Al3GaN4 in Pm-3m by PET-OMAD-S (machine-learned potential) -> lattice thermal conductivity at 300 K, averaged over x, y and z 28.76 W/m·K, average lattice thermal conductivity of the isotopically pure crystal at 300 K 28.98 W/m·K
AlBNP in P3m1, #156, at 5 GPa by M06-2X -> theoretical direct gap Eg,dir 4.684 eV
CaMg₃As₂N₆ in P1, #1 by PBEsol -> E_form -0.60 eV per atom
FeGe₂ in I4/mcm, #140 by r2SCAN -> volume 14.4 A^3/atom